First-principles data

At the DFT (r2SCAN) level, Os migration by the interstitial mechanism in Ta5N6 (space group P63/mcm) shows a net Bader charge of the Os atom in the transition state of 0.33 e, a magnetic moment of Os at the transition state of 0 μ_B, a transition-state relaxation volume of 17.4 Å3 and a shortest Os–N separation in the transition-state geometry of 1.93 Å.

At the DFT (r2SCAN) level, migration of the Os interstitial in titanium diboride (TiB2) (space group P6/mmm) shows a net Bader charge of the Os atom in the transition state of -0.70 e, a magnetic moment of Os at the transition state of 0 μ_B, a transition-state relaxation volume of 25.6 Å3, a shortest Os–Ti separation in the transition-state geometry of 1.99 Å and a shortest Os–B separation in the transition-state geometry of 2.08 Å.

At the DFT (r2SCAN) level, migration of the Os interstitial in diniobium nitride (Nb2N) (space group P-31m) shows a net Bader charge of the Os atom in the transition state of -1.29 e, a magnetic moment of Os at the transition state of 0 μ_B, a transition-state relaxation volume of 18.1 Å3, a shortest Os–Nb separation in the transition-state geometry of 2.23 Å and a shortest Os–N separation in the transition-state geometry of 2.80 Å.